{"compound": "NiAl", "space_group": "Pm-3m", "system": "randomly placed Ni vacancies, 2.8 per 100 lattice sites, or 6% of the Ni sites, atoms at rest, averaged over directions", "method": "PBEsol + Kubo-Greenwood", "remark": "not checked against measurements", "residual resistivity ρ0 [μΩ cm]": 10.1, "residual resistivity per unit defect concentration [μΩ cm per % of sites]": 3.6}
{"compound": "amorphous solid Rh₈₀P₂₀", "system": "quenched from the melt, no thermal motion", "method": "PBEsol + Kubo-Greenwood", "remark": "the same calculation in r2SCAN missed its lab check on glasses; a learned potential made the glass", "residual resistivity [μΩ cm]": 96.0}
{"compound": "Ta", "space_group": "Im3̄m", "system": "randomly distributed B interstitials, defect-to-lattice-site ratio 12.0:100, frozen ions, orientationally averaged", "method": "LDA + Kubo-Greenwood on PBEsol geometries", "remark": "not checked against measurements", "residual resistivity ρ0 [μΩ cm]": 59.3, "residual resistivity per unit defect concentration [μΩ cm per % of sites]": 4.9}
{"compound": "IrSi", "space_group": "Pnma", "system": "randomly placed Ir vacancies, 3.0 per 100 lattice sites, or 6% of the Ir sites, atoms at rest, averaged over directions", "method": "LDA + Kubo-Greenwood on PBEsol geometries", "remark": "not checked against measurements; part may come from the host's own distortion", "residual resistivity ρ0 [μΩ cm]": 124, "residual resistivity per unit defect concentration [μΩ cm per % of sites]": 41}
{"compound": "Si2 Ti1", "space_group": "Fddd", "system": "randomly distributed O interstitials, defect-to-lattice-site ratio 2.9:100, frozen ions, orientationally averaged", "method": "PBEsol + Kubo-Greenwood", "remark": "not checked against measurements; the interstitials may not be on their most stable site; another site could change it twofold or more", "residual resistivity ρ0 [μΩ cm]": 56.8, "residual resistivity per unit defect concentration [μΩ cm per % of sites]": 20}
{"compound": "CoSi", "space_group": "P213", "system": "randomly placed Co vacancies, 6.2 per 100 lattice sites, or 12% of the Co sites, atoms at rest, averaged over directions", "method": "r²SCAN + Kubo-Greenwood on PBEsol geometries", "remark": "not checked against measurements; unreliable and perhaps mostly an artifact, as the method gives even the perfect crystal a sizable resistivity; the host has few or slow carriers, so it may be off severalfold", "residual resistivity ρ0 [μΩ cm]": 365, "residual resistivity per unit defect concentration [μΩ cm per % of sites]": 58}
{"compound": "WC", "space_group": "P-6m2", "system": "randomly placed H atoms on C sites, 5.9 per 100 lattice sites, or 12% of the C sites, atoms at rest, averaged over directions", "method": "PBEsol + Kubo-Greenwood", "remark": "not checked against measurements; the extrapolation to zero broadening is over 20% unsure", "residual resistivity ρ0 [μΩ cm]": 115, "residual resistivity per unit defect concentration [μΩ cm per % of sites]": 20}
{"compound": "TiN", "space_group": "Fm-3m", "system": "randomly placed Ti vacancies, 2.9 per 100 lattice sites, or 6% of the Ti sites, atoms at rest, averaged over directions", "method": "LDA + Kubo-Greenwood on PBEsol geometries", "remark": "not checked against measurements", "residual resistivity ρ0 [μΩ cm]": 23.9, "residual resistivity per unit defect concentration [μΩ cm per % of sites]": 8.3}
{"compound": "amorphous solid Mo₈₀O₂₀", "system": "quenched from the melt, no thermal motion", "method": "LDA + Kubo-Greenwood on PBEsol geometries", "remark": "the same calculation in r2SCAN missed its lab check on glasses; a learned potential made the glass", "residual resistivity [μΩ cm]": 134}
{"compound": "Si1 Ti1", "space_group": "Pnma", "system": "atomic site-swapping disorder, S_LRO = 0.90, versus 1 for the ordered crystal and 0 for random site occupancy, static ions, orientational average", "method": "r²SCAN + Kubo-Greenwood on PBEsol geometries", "remark": "not checked against measurements; may be somewhat high, as the method gives the perfect crystal a resistivity too; the host has few or slow carriers, so it may be off severalfold; run without spin, though such a defect may be magnetic", "residual resistivity ρ0 [μΩ cm]": 168}
{"compound": "LiAl", "space_group": "Fd-3m", "system": "antisite disorder, long-range order parameter 0.00, where 1 is ordered and 0 random, atoms at rest, averaged over directions", "method": "LDA + Kubo-Greenwood on PBEsol geometries", "remark": "not checked against measurements; a cell changed shape, which a film might not allow", "residual resistivity ρ0 [μΩ cm]": 80.8}
{"compound": "Mo", "space_group": "Im3̄m", "system": "randomly distributed B interstitials, defect-to-lattice-site ratio 3.0:100, frozen ions, orientationally averaged", "method": "r²SCAN + Kubo-Greenwood on PBEsol geometries", "remark": "not checked against measurements", "residual resistivity ρ0 [μΩ cm]": 16.8, "residual resistivity per unit defect concentration [μΩ cm per % of sites]": 5.6}